With r2SCAN+rVV10, we obtain for C4H12BrP (space group P63mc) a shortest C–H bond length of 1.09 Å, a shortest C–P bond length of 1.78 Å and a shortest H–Br bond length of 2.81 Å.
With r²SCAN, we obtain for CaSr₃ (space group P4/mmm) a shortest Sr–Ca bond length of 4.11 Å and a nearest-neighbour Sr–Sr distance of 4.23 Å.
Calculations on Ca₂GaSbSe₅ (space group Cmc2₁) with r2SCAN+rVV10 yield a shortest Ga–Se bond length of 2.35 Å, a shortest Sb–Se bond length of 2.66 Å and a shortest Ca–Se bond length of 2.98 Å.
Calculations on Ba(OH)I·4H₂O (space group P1̄) with r2SCAN+rVV10 yield a shortest O–H bond length of 0.97 Å, a shortest H–I bond length of 2.59 Å and a shortest Ba–O bond length of 2.74 Å.
With r²SCAN, we obtain for Nb₂Rh₉Sc (space group P4/mmm) a shortest Nb–Rh bond length of 2.68 Å, a nearest-neighbour Rh–Rh distance of 2.72 Å and a shortest Sc–Rh bond length of 2.74 Å.
Calculations on Ba₂O₁₈Ru₄Ti₃ (space group P2₁/c) with r²SCAN yield a shortest Ti–O bond length of 1.84 Å, a shortest Ru–O bond length of 1.86 Å and a shortest Ba–O bond length of 2.79 Å.
Calculations on RaSnF4 (space group P4/nmm) with r2SCAN+rVV10 yield a shortest Sn–F bond length of 2.08 Å and a shortest Ra–F bond length of 2.69 Å.
With r²SCAN, we obtain for Heusler Cu₂ErIn a shortest Cu–In bond length of 2.83 Å and a shortest Er–Cu bond length of 2.83 Å.